Simulation summary

Formula, Case, Theory, Remark, ¹¹⁵In quadrupole coupling C_Q (eQV_zz/h) [MHz]
amorphous InGaZnO4, "In atom (bonded to 5 O; 3.98 Å from the defect) at interstitial H (charge -1; as a hydroxyl; nearest metals Zn at 2.4 Å, Ga at 2.4 Å, Zn at 2.5 Å, In at 2.7 Å and In at 2.8 Å)", LAK on r2SCAN geometries, "such values missed their lab check, which had only other elements; a learned potential made the glass; metals trap two of the electrons, and in HSE06 such forms are almost never as stable as charge +1", 231